(111) cleavage through a layer of substitutional Ti on Si sites in Si [No. 227] (Ti coverage 1.95 atoms nm⁻² or 1 per 4 primitive 1×1 cells, no net cell charge, cleavage through a 2.36 Å interlayer gap) was studied in r2SCAN (remark: on a k-mesh that may miss the band edges), where its calculated band gap (at a rigid opening of 2.2 Å) equals 0.00 eV.